DFT results

revTPSS run on Ta2Ru3 (space group Pnma) finished: magnetic moment = 0.0 μB per atom
r²SCAN run on Y2RuO5 (space group P21/c) finished: largest local moment = 1.15 μB, saturation magnetization = 0.00 T, lowest energy among non-FM spin configurations, referenced to FM = -7 meV per magnetic atom
r²SCAN run on MgHfZn2 (space group P63/mmc) finished: volumetric mass density = 7.91 g/cm^3, energy above the lowest-energy combination of other phases = 125 meV atom⁻¹, cohesive energy per atom = 2.84 eV/atom, D(E_F) = 0.31 per eV per atom
HSE run on TiGeO4 (space group Cmcm) finished: calculated band gap = 3.1 eV
r²SCAN run on HfMnP(013) (space group Pnma) finished: work function Φ = 3.9 eV
r2SCAN+rVV10 run on Hf2Se5 (space group P21/m) finished: formation energy per atom = -1.3 eV/atom
GGA-PBEsol run on Mn2NbAl (space group Fm-3m) finished: mean atomic volume = 13 Å³ per atom
r2SCAN+U run on Lu2CuFeO5 (space group R3m) finished: spin-spiral stabilization energy relative to the most stable collinear configuration = 10.3 meV per magnetic atom, spin rotation per unit length along the spiral propagation direction = 351 ° per nm, spin-spiral period = 10 Å, spin-spiral turn angle between the closest neighbors that turn, measured from collinear alignment = 60 deg